DFT results

1. GaLa2N3 (space group C2/c), (010) surface, against: GaN: band alignment (HSE06, as a correction to r2SCAN+rVV10) (remark: about 1.5 eV less on a face of like energy) E_CBM − E_CBM(GaN) at the HSE06 level 3.05 eV
2. NaPd3 (space group Pm-3m): r2SCAN (remark: the magnetic order is undecided) net magnetization 0.12 μB per atom
3. Sn2Ag15P15N32 (space group I-4): HSE06 average volume per atom 11.4 Å^3/atom
4. Cd2HgSeS2 (space group Cmc2_1): r2SCAN+rVV10 net magnetization 0.00 μB per atom
5. Mg2Ca7Sb2Te6 (space group P-3m1), (10-18) surface: r2SCAN+rVV10 E_surf 0.69 J/m²
6. pre-perovskite lead titanate (space group I4/m): r2SCAN shear elastic modulus 42 GPa, E-modulus 104 GPa; vs experimental value: PbTiO3 (P4mm): Young's modulus = 81 GPa (298 K)
7. Be4CdTe5 (space group I-4m2): r2SCAN net magnetization 0.00 μB per atom
8. VRu3Ir2 (space group P1): r2SCAN E_f -0.29 eV/atom
9. Hf8Ti20Nb4CuC20S16 (space group P3m1): r2SCAN E_f -1.24 eV/atom
10. Mg3Ga2Se6 (space group C2): r2SCAN theoretical VBM–CBM gap 2.31 eV
11. Ag12Ge6OS12 (space group P1), (001) surface: r2SCAN E_surf 0.35 J/m²
12. Sn2VTi2C2 (space group P-3m1): r2SCAN E_f -0.56 eV/atom
13. HgSr7O8 (space group Fm-3m): r2SCAN bulk modulus K 95 GPa
14. Pt2Sb3Te (space group Pm): r2SCAN+rVV10 bulk modulus K 112 GPa
15. Cu11NiGe4 (space group P2_1/m), (001) surface: r2SCAN (remark: on the NiCuGe2 side of (001), next to Ni) DFT-r2SCAN reaction barrier for H2 dissociation from the adsorbed molecular precursor 0.29 eV, DFT-r2SCAN transition-state energy for bond cleavage in H2 -0.07 eV
16. PdMg2Ba (space group Cmcm): r2SCAN shear elastic modulus 18 GPa, E-modulus 45 GPa
17. Ga3Sb17 (space group Cm): r2SCAN+rVV10 bulk modulus K 44 GPa
18. Cu2ZrSi2 (space group P4/nmm): r2SCAN E_f -0.41 eV/atom
19. Pt2Ta2C (space group P-3m1), (0001) surface: r2SCAN work function Φ 4.30 eV
20. Pd4LaBaGeSi3 (space group P4/nmm): r2SCAN bulk modulus K 72 GPa
21. tetragonal barium cyanamide, (101) surface: r2SCAN E_surf 0.63 J/m²
22. Ca10O(AsO4)6 (space group P-6): HSE06 theoretical VBM–CBM gap 3.86 eV
23. Cs3SbO4 (space group Pnma): HSE06 theoretical direct gap Eg^dir 4.65 eV
24. Cu24Al7Sn (space group Fm-3m): PBEsol net magnetization 0.00 μB per atom